Simulation summary

formula  case  method  remark  mean energy of the lowest majority-spin Ce f level in the conduction band (above the valence band edge) [eV]  bottom of the lowest majority-spin Ce f level in the conduction band (above the valence band edge) [eV]  top of the lowest majority-spin Ce f level in the conduction band (above the valence band edge) [eV]  filling of the lowest majority-spin Ce f level in the conduction band [%]  share on Ce of the lowest majority-spin Ce f level in the conduction band [%]
heavily doped InGaZnO4 (R3m) in which 3.1×10²¹ cerium atoms per cm³ replace 25% of the gallium atoms  crystal with separate Ga and Zn layers, neutral dopants in a periodic supercell, undoped r2SCAN lattice parameters, without SOC  DFT-r2SCAN  not checked against measurements; its carriers are neither clearly free nor bound  2.61  2.08  2.75  88  84
β-Ga2O3 (C2/m) with Ce on 8.33% of the Ga sites (3.2×10²¹ cm⁻³)  periodic array of neutral dopants, site beside 6 O, at the undoped r2SCAN lattice, no spin-orbit coupling  DFT-r2SCAN  not checked against measurements; dopant states pin the Fermi level, so the carrier count is an estimate  3.91  3.79  3.92  88  97